CaB6O10 (P21/c): theory against experiment

Density
- calculated, r2SCAN: 2.54 g/cm³
- measured: 2.546 g/cm³ (single crystal, X-ray density, X-ray diffraction)